DFT results

- AlCuHg$_{2}$Te$_{4}$ (space group No. 31): AMSET without the carriers' screening of phonons (r2SCAN's bands fitted to HSE06's, with spin-orbit coupling) share of polar phonons in the pure crystal's scattering of electrons at 300 K 98 %, ratio of the best axis's peak power factor with electrons at 300 K by AMSET to the worst axis's at that doping 1.4, peak power factor with electrons at 300 K by AMSET along the best axis 4.4 μW/(cm K²), conductivity with 10¹⁹ electrons per cm³ at 300 K by AMSET 710 S/cm, mobility with 10¹⁹ electrons per cm³ at 300 K by AMSET 443 cm²/(V s)